DFT results

[r2SCAN+rVV10] Ni14MoV (space group No. 44): formation enthalpy = 0.01 eV per atom
[r2SCAN] Pt4Pd2FeCr (space group No. 123): formation enthalpy = -0.27 eV per atom